Computed values

HSE run on orthorhombic GeSe, Se-site S finished: nearest-neighbour S–Ge distance, charge state 0 = 2.40 Å, displacement of S from the lattice site in charge state 0 = 0.09 Å